First-principles data

compound & symmetry & theory & volume per atom [Å^3/atom] \\
\hline
In4Al2NP5 & Pm & GFN1-xTB (tight binding) & 23.0 \\